According to PBE0, N$_\text{O}$–Cu$_\text{i}$ in monoclinic HfO$_2$ has a binding energy (positive if they attract) (N_O(+2) + Cu_i(+2) → N_O–Cu_i(+4)) of -0.67 eV, a binding energy (positive if they attract) (N_O(0) + Cu_i(+2) → N_O–Cu_i(+2)) of 0.63 eV, a binding energy (positive if they attract) (N_O(-1) + Cu_i(+2) → N_O–Cu_i(+1)) of 0.63 eV and a binding energy (positive if they attract) (N_O(-1) + Cu_i(+1) → N_O–Cu_i(0)) of 0.83 eV.